When Cs3CuO3 (Cmcm) is calculated with r²SCAN+rVV10, the largest site-resolved magnetic moment is 0.76 μB, the spontaneous magnetization is 0.00 T and the energy of the lowest non-ferromagnetic order relative to the ferromagnetic state is -2 meV per magnetic atom.
We ran r²SCAN+rVV10 on AgCoCl2 (P-3m1) and found that its largest site-resolved magnetic moment is 1.89 μB, its spontaneous magnetization is 0.00 T and its energy of the lowest non-ferromagnetic order relative to the ferromagnetic state is -1 meV per magnetic atom.